Computed values

| Crystal | Space group | Method | Valence spin splitting [meV] | Valence spin splitting coefficient α [eV Å] | Conduction spin splitting [meV] | Conduction spin splitting coefficient α [eV Å] |
|---|---|---|---|---|---|---|
| C12H14N2O4SZn | P-1 | r2SCAN + spin-orbit coupling | 0.00 | 0.00 | 0.00 | 0.00 |